First-principles data

Formula & Symmetry & Theory & Remark & Energy of mixing ΔE_mix (reference states: Ba3TiO5 and Ba3HfO5, both in space group I4/mcm) [meV/atom] \\
\hline
ordered Ba3Hf0.5Ti0.5O5 & I-42m, #121 & DFT (LDA) & doubtful: it includes the strain energy of another functional's geometry & 5.159 \\